La6YSe8 in Fm-3m by r2SCAN+rVV10 => nearest neighbours (Y–Se) 2.91 Å, nearest neighbours (La–Se) 3.02 Å
La2TiAu3Ge4 in P-4m2 by r²SCAN => nearest neighbours (Au–Ge) 2.55 Å, nearest neighbours (Ti–Ge) 2.64 Å, nearest neighbours (La–Au) 3.32 Å
LaPt₂GaAl in No. 129 by r²SCAN => nearest neighbours (Pt–Al) 2.47 Å, nearest neighbours (Pt–Ga) 2.58 Å, nearest neighbours (La–Ga) 3.32 Å
La₂MgPd₄As₃ in No. 115 by r²SCAN => nearest neighbours (Pd–As) 2.47 Å, nearest neighbours (Mg–Pd) 2.61 Å, nearest neighbours (La–As) 3.20 Å
Ca₂AlGe₂ in No. 12 by r²SCAN => nearest neighbours (Al–Ge) 2.56 Å, nearest neighbours (Ge–Ge) 2.65 Å, nearest neighbours (Ca–Ge) 2.92 Å
Li4CoGeO6 in C2 by r2SCAN+U => nearest neighbours (Co–O) 1.84 Å, nearest neighbours (Ge–O) 1.88 Å, nearest neighbours (Li–O) 2.00 Å
Sc₅CuAl₄ in No. 123 by r²SCAN => nearest neighbours (Sc–Cu) 2.78 Å, nearest neighbours (Sc–Al) 2.95 Å
CsHF3 in P21/c by r²SCAN => nearest neighbours (H–F) 1.06 Å, nearest neighbours (F–F) 1.51 Å, nearest neighbours (Cs–F) 2.97 Å